DFT results

* hydroxylated monoclinic HfO2(-111), with 2.3 terminal OH and 2.3 bridging OH per nm², reaction O-[C3H9Si]* + HfCl4 → O-HfCl3* + [C3H9Si]Cl at a full inhibitor layer of (dimethylamino)trimethylsilane (bound by SiMe3(NMe2) + H* → SiC3H9* + C2H7N; 3.1 per nm²), less one molecule per cell,, 1.31 nm² cell, gas at 10 Pa: transition-state theory on r2SCAN+rVV10 (remark: not checked against measurements; the reference layer relaxed to a lower form; with estimated vibrations) log10 of the net rate per site in s⁻¹, ignoring competing reactions (150 °C) -4.7, log10 of the net rate per site in s⁻¹, ignoring competing reactions (250 °C) -1.3, log10 of the net rate per site in s⁻¹, ignoring competing reactions (350 °C) 1.0